First-principles data

Formula  Space group  System  Functional  Remark  Result
RbAgCaH4  I4mm, #107  on the lattice of RbKCaH4  GGA-PBEsol  -  lowest optical phonon at the zone centre (negative if imaginary) -464.9 cm⁻¹; mean electronic relative permittivity 4.414; long-wavelength refractive index (mean over directions) 2.101; birefringence (extraordinary less ordinary index) -0.083
CsLiMgS2  C2/m, #12  -  MACE-MPA-0 (machine-learned potential)  -  lowest optical phonon at the zone centre (negative if imaginary) 40.46 cm⁻¹
GaB2P3  P3m1, #156  +1.6% biaxial strain in the (0001) plane  r²SCAN  -  volume 14.7 Å³ per atom
Sc4InN2S  P-6m2, #187  -  PET-MAD-S 1.6 (machine-learned potential)  -  volume 15.7 Å³ per atom
Sc2Ti4C3  C2/m, #12  -  DFT-LDA  -  density of states within about 0.2 eV of the Fermi level 0.670 states/eV per atom
MgLaZnIn2  I4mm  -  GGA-PBEsol  -  formation energy -0.35 eV per atom
FrSr2F5  I4/mmm  -  HSE  -  calculated band gap 7.62 eV
Ca2ScWO6  C2/m, #12  -  DFT-LDA  -  calculated band gap 0.00 eV
ordered CsCaSb0.5As0.5  P4mm, #99  -  GGA-PBEsol  -  volume 38.7 Å³ per atom
In5NP4  Imm2  -  DFT-LDA  doubtful: it includes the strain energy of another functional's geometry  formation energy -0.16 eV per atom
ordered In0.5Ga0.5S0.5Te0.5  Pm, #6  -  GGA-PBEsol  -  hole mass (harmonic mean over directions) 0.662 m_e; shear modulus (Hill average) 17.19 GPa; Young's modulus (Hill average) 42.41 GPa; Poisson's ratio (Hill average) 0.234; longitudinal speed of sound in a polycrystal 2.988 km/s
AgCr4NiSe8  F-43m  -  PET-OMat-S (machine-learned potential)  without LO-TO splitting  highest zone-center phonon 270 cm⁻¹